Calculated properties

We ran r2SCAN+U on orthorhombic SrV2O9P2 in Pnma, #62 (T/K = 300) and found that its Λ_median of heat-carrying phonons is 2.9 nm, its thermal-conductivity-weighted median phonon group velocity is 2.2 km s⁻¹ and its median τph (heat carriers) is 1.4 ps.